Simulation summary

| formula | symmetry | case | functional | remark | result |
|---|---|---|---|---|---|
| ordered Na0.5Li1.5BF5 | C2/m, no. 12 | (001)-plane biaxial strain: -0.5% | BEEF-vdW | - | energy relative to the unstrained cell 0.303 meV/atom; mean in-plane stress, positive in tension -0.413 GPa |
| SrMn2Sb2 | P-3m1, no. 164 | - | hybrid DFT (HSE06) | not the ground state; doubtful: it relaxed to a cell whose proportions differ from the given one's by over 8%; without LO-TO splitting | highest zone-center phonon 177 cm⁻¹ |